Calculated properties

At the DFT-LDA level, Y2ScHf3Ir6 (space group Immm) (remark: doubtful: it includes the strain energy of another functional's geometry) shows a ΔH_mix relative to ScHfIr2 (I4/mmm) and YHfIr2 (I4/mmm) of 3.424 meV per atom.